Compound; Symmetry; Case; Functional; Calculated band gap [eV]
dihafnium nitride(10-10) slab; P-3m1; thickness t = 13.9 Å; HSE06; 0.0